Calculated properties

formula, case, method, result
C in place of one Ru atom 2.3 Å below the stepped Ru(10-15) surface, C relaxes off the site, rev-vdW-DF2, h_C above the clean-surface top atomic plane -0.34 Å; distance of C from the ideal lattice position 2.34 Å; distance from the carbon atom to its nearest ruthenium neighbor 1.97 Å; C Bader charge -0.67 e; greatest distance moved by a host atom 0.08 Å
C in-diffusion saddle point at the (110)-oriented Mo surface, "1.8 C atoms/nm², between its most stable site on the surface and that up to 2.15 Å deep", rev-vdW-DF2, h_C above the clean-surface top atomic plane -0.25 Å; distance from the carbon atom to its nearest molybdenum neighbor 1.97 Å; C Bader charge -1.21 e